Calculated properties

## (111) double perovskite Ba2LuIrO6 surface, terminated by half a plane of Lu, with BaO3 beneath
r2SCAN meta-GGA results
outward relaxation of surface Lu atoms relative to the slab center: -0.23 Å

## ZrSe5 in Cmcm, #63, neutral Zr-site vacancy, Zr-rich conditions
r²SCAN+rVV10 results
remark: Another defect let the crystal relax to a form that is 6 meV per atom lower, so the crystal is unstable at 0 K, and these numbers are for the undistorted form
unrelaxed defect formation energy: 8.13 eV

## Rh2O3(II)-type aluminum(III) oxide, O-site vacancy, Wyckoff 4c, x = 0, y = 0.95, z = 0.25, in the chemical potential limit that most favors the defect
r²SCAN with HSE06 band edges results
remark: further charges may be stable
formation energy with the Fermi level at midgap: 0.81 eV

## (10-11) Dy2AuAl6Si4 surface in R-3m, #166, Dy-terminated, with Al beneath
r2SCAN meta-GGA results
work function φ: 3.7 eV

## (001) Ag2SiS3 surface in P21/c, #14, terminated by half a plane of Ag, with 2 S, Ag, S, 2 Si, S, Ag, 2 S and 2 Ag beneath, from the bulk band edges
r2SCAN meta-GGA results
ionization potential (IP): 5.6 eV

## AgIn0.35Al0.65Te2 in I-42d, random alloy
HSE06 hybrid DFT results
calculated energy gap including spin-orbit interaction: 1.47 eV
calculated band-gap bowing: 0.39 eV

## PdSeO3 in C2/m, F on O's site, site 8j at 0.22 0.31 0.71
r²SCAN+rVV10 with HSE06 band edges results
ZPL (h⁺ capture at q = 0): 1.22 eV
Franck–Condon relaxation energy on hole trapping by the 0 charge state: 0.61 eV
average phonon energy ⟨ħω⟩ for hole trapping at a defect of charge 0: 29 meV
lower bound on the HR factor for hole capture at charge 0: 21.3
classical barrier for nonradiative hole capture in charge state 0: 0.15 eV
luminescence band maximum for radiative capture of a hole by the defect with charge 0: 0.60 eV

## (0001) LaAuGe surface in P63mc, #186, terminated by half a plane of La, with Ge beneath
r2SCAN meta-GGA results
work function φ: 1.7 eV

## low carnegieite (NaAlSiO4), substitutional B on the Si site, Wyck. 4a, frac. coords. 0.22 0.05 0.37
r²SCAN with HSE06 band edges results
remark: further charges may be stable
emission linewidth at 300 K for electron capture by the 0 charge state: 0.92 eV

## (001) SrAgSeF surface in P4/nmm, #129, terminated by half a plane of Ag, with Se beneath
r2SCAN meta-GGA results
energy of occupied surface states above the valence band maximum: 0.48 eV
direction-averaged surface stress (tensile positive): -0.9 N/m

## RuIr3O8 in Immm, dilute Ge solute
r2SCAN meta-GGA results
remark: it replaces Ru; with a chemical potential of -1.47 eV for the replaced atom
dissolution energy from the elemental solute: -2.86 eV

## (0001) Ti2Co3Ga surface in P-3m1, #164, terminated by half a plane of Co, with Ga beneath and, on the other side, terminated by half a plane of Co, with Ti beneath
r2SCAN meta-GGA results
surface energy γ̄ (mean of top and bottom surfaces): 2.59 J/m2
mean direction-averaged surface stress (tensile positive): 2.1 N/m